Calculations on Al2CaSe4 (I-42m) with PET-OMAD-S (machine-learned potential) yield an average volume per atom of 27.9 Å³ per atom.
Calculations on Ir2CaSiGe (I4mm) with SevenNet-l3i5 (machine-learned potential) yield a ΔHf of -0.81 eV per atom.